{"compound": "BeCd3Se4", "space_group": "I-42m", "method": "GW (G0W0@HSE06)", "calculated minimum vertical band gap [eV]": 2.390}
{"compound": "intermetallic CoNi4Al5", "space_group": "P4/mmm", "method": "OFR2", "calculated bandgap energy [eV]": 0.0}
{"compound": "cadmium magnesium oxide CdMg4O5", "space_group": "I-4m2", "method": "GGA-PBEsol", "E_form [eV atom⁻¹]": -2.3}
{"compound": "Y2ScGaN4", "space_group": "R3m", "method": "GGA-PBEsol", "unit-cell parameter a [angstrom]": 3.289, "cell parameter along the c axis [angstrom]": 31.44, "ρ_calc [g/cm^3]": 5.896, "avg. NN distance rNN [angstrom]": 2.286}
{"compound": "Sc4AlN5", "space_group": "I4/m", "method": "PET-OMAD-S (machine-learned potential)", "E_form [eV atom⁻¹]": -1.9}
{"compound": "potassium cadmium aluminum selenide KCd2AlSe4", "space_group": "I-4", "system": "under an applied pressure of 2 GPa", "method": "GW (G0W0@r2SCAN)", "calculated bandgap energy [eV]": 2.4}
{"compound": "TiVSi2", "space_group": "P2/m", "method": "PET-OMAD-S (machine-learned potential)", "V/N [A^3/atom]": 13}
{"compound": "lithium silver oxide LiAgO2", "space_group": "C2/m", "method": "RPA@r2SCAN", "E_form [eV atom⁻¹]": -0.8}
{"compound": "ZrNb5", "space_group": "Cmmm", "method": "GGA-PBEsol", "frequency of the lowest Γ-point optical mode (negative values denote imaginary frequencies) [cm-1]": 109.6}
{"compound": "Co2Si2Ge", "space_group": "P-3m1", "method": "GGA-PBEsol", "ρ(300 K) [uOhm cm]": 34}
{"compound": "CsKRbBiF6", "space_group": "R3", "method": "r2SCAN meta-GGA", "remark": "doubtful", "directionally averaged hole effective mass (harmonic mean) [m_0]": 3.236}
{"compound": "Rh", "space_group": "P63/mmc", "method": "r2SCAN meta-GGA", "remark": "doubtful", "N(E) within ~0.2 eV of EF [states/eV per atom]": 1.431}